We ran DFT-LDA on the CoCu2Ni (11-20) surface (R3m) (slab thickness = 3.7 Å) and found that its magnetic moment per atom is 0.6 μB per atom.
When In12Y19Zr (C2) is calculated with r2SCAN meta-GGA, the DOS within ~0.4 eV of EF is 0.808 states/eV per atom.
When the neutral Sn vacancy in CdMg3O8Sn2 (C2/m) (simulation box of 28 atoms) is calculated with r2SCAN meta-GGA, the total spin magnetic moment of the cell is 4 Bohr magnetons and the highest spin moment of any atom is 0.768 Bohr magnetons.
We ran Hartree-Fock on the neutral Nb vacancy in Cu3NbS2Te2 (Cmm2) (simulation box of 32 atoms) and found that its total spin magnetic moment of the cell is 3 Bohr magnetons and its highest spin moment of any atom is 0.604 Bohr magnetons.
We ran GGA-PBEsol on Rb substituting for Cs in Cs2NiP2S6 (P21/c) (1 in 8) and found that its calculated energy of the lowest unoccupied state relative to the highest occupied state is 0.533 eV.
When Ag3GaLa2O6 (C2/m) is calculated with HSE06 hybrid DFT, the calculated electronic band gap is 3.2 eV.
We ran HSE06 hybrid DFT on Pb substituting for Sn in Sc2Pd2Sn (P4/mbm) (1 in 6) and found that its DOS within ~0.4 eV of EF is 0.440 states/eV per atom.
We ran r2SCAN meta-GGA on a neutral Pt interstitial in Pt5ZnAs (P4/mmm) (28-atom cell) and found that its DOS within ~0.4 eV of EF is 0.490 states/eV per atom.